DFT results

Within r2SCAN, La₂O₆SrZr (R3, #146) is found to have a maximum squared thickness-shear coupling factor of 2.7 %, a max. e31,f (clamped film) of 0.35 C/m2 and a highest piezoelectric harvester figure of merit of 0.73 GPa.

Within r²SCAN+U, Ca₃Ni₃O₈Pd (R3̄m, #166) (T = 300 K) is found to have a κph of 9.5 W/(m·K), a phonon thermal conductivity of the isotopically pure crystal of 9.6 W/(m·K), a lattice contribution to the thermal conductivity with 100 nm grains of 5.8 W/(m·K), a phonon thermal diffusivity of 3.4 mm²/s, a ρc_v of 2.82 MJ/(m³ K) and a heat-capacity-weighted anharmonic phonon linewidth as a percentage of frequency of 1.7.

Within r²SCAN+rVV10, BFSe (R3m, #160) (T = 300 K) is found to have an ω at 50% κph accumulation of 67 cm^-1 and an ω at 90% κph accumulation of 143 cm^-1.

P-type conduction in YAP (AlO₃Y) was studied in r²SCAN + spin-orbit coupling, where its Seebeck coefficient at 900 K and a carrier concentration of 1e+18 cm⁻³ equals 858 μV K⁻¹, its Seebeck coefficient at 900 K and a carrier concentration of 1e+19 cm⁻³ equals 660 μV K⁻¹, its Seebeck coefficient at 900 K and a carrier concentration of 1e+20 cm⁻³ equals 462 μV K⁻¹ and its Seebeck coefficient at 900 K and a carrier concentration of 1e+21 cm⁻³ equals 268 μV K⁻¹.

La₂N₂S (C2/c, #15) was studied in r²SCAN + spin-orbit coupling (remark: The undoped crystal's own electrons and holes change the coefficient by 10 μV/K or more up to 10¹⁹ per cm³ at 900 K, and the second set's often at heavier doping and lower temperature too. Those values hang on the gap, and on giving electrons and holes the same relaxation time. r2SCAN usually makes a gap too narrow. HSE06 gives these bands a gap of 1.26 eV), where its undoped Seebeck coefficient at 600 K equals -29 μV K⁻¹ and its undoped Seebeck coefficient at 900 K equals 30 μV K⁻¹.

YWO4 (Cmmm) was studied in r²SCAN+U, where its linear strain along a (%) per 1% increase in volume equals 0.32, its Δb/b (%) per 1% ΔV/V equals 0.48 and its percentage change in lattice constant c for a volume change of 1% equals 0.20.

Within r²SCAN+U, AlCuFeO₄ (P4₁22, #91) (T = 300 K) is found to have an a-axis lattice thermal conductivity of 3.8 W/(m·K), a phonon thermal conductivity along b of 3.8 W/(m·K) and a κL along c of 4.1 W/(m·K).

Within r²SCAN+U, CrO₇P₂Zn (P1̄, #2) (T = 600 K) is found to have a κph of 1.8 W/(m·K), a phonon thermal conductivity of the isotopically pure crystal of 1.8 W/(m·K), a lattice contribution to the thermal conductivity with 100 nm grains of 1.7 W/(m·K), a phonon thermal diffusivity of 0.56 mm²/s, a ρc_v of 3.22 MJ/(m³ K) and a heat-capacity-weighted anharmonic phonon linewidth as a percentage of frequency of 6.0.

FeSbSe (P2₁/c, #14) (T = 600 K) was studied in r2SCAN, where its third-order anharmonic force in classically sampled thermal configurations as a percent of the harmonic force equals 18, its percentage contribution of four-phonon processes to the scattering of heat-carrying phonons equals 4 and its coherences' conductivity κC as a percentage of total lattice thermal conductivity equals 2.

Within r2SCAN, Cs₂F₆Ir (P3̄m1, #164) is found to have a Cs c-axis RMS displacement at 298 K of 0.154 Å, a root-mean-square displacement of cesium perpendicular to the c axis at 298 K of 0.137 Å, an Ir c-axis RMS displacement at 298 K of 0.126 Å, a root-mean-square displacement of iridium perpendicular to the c axis at 298 K of 0.113 Å, a F c-axis RMS displacement at 298 K of 0.168 Å and a root-mean-square displacement of fluorine perpendicular to the c axis at 298 K of 0.155 Å.

Within r²SCAN+U, Ca₂O₆SnV (P2₁/c, #14) (T = 300 K) is found to have an a-axis lattice thermal conductivity of 6.0 W/(m·K), a phonon thermal conductivity along b of 5.7 W/(m·K) and a κL along c of 6.5 W/(m·K).

Within HSE06 + spin-orbit coupling, p-type conduction in α-KNO₃ (Pnma, #62) (remark: The holes are so heavy that they may hop rather than move in bands, which the calculation assumes) is found to have a Seebeck coefficient at 900 K and a carrier concentration of 1e+18 cm⁻³ of 845 μV K⁻¹, a Seebeck coefficient at 900 K and a carrier concentration of 1e+19 cm⁻³ of 646 μV K⁻¹, a Seebeck coefficient at 900 K and a carrier concentration of 1e+20 cm⁻³ of 448 μV K⁻¹ and a Seebeck coefficient at 900 K and a carrier concentration of 1e+21 cm⁻³ of 248 μV K⁻¹.